Calculated properties

Formula, Space group, Case, Functional, Result
Fe3Mn3HfSiGe5, "P2, no. 3", -, vdW-DF-cx, electronic density of states near the Fermi level (within about 0.4 eV) 0.710 states/eV per atom; spin polarization P close to the Fermi level -25.28 %; highest spin moment of any atom 1.778 μB
chromium bromide CrBr3, -, 2D slab, HSEsol, highest spin moment of any atom 3.031 μB